CdPbS2 [Cm] by DFT-PBEsol => average nearest-neighbor distance at the 6-coordinate S site 2.830 angstrom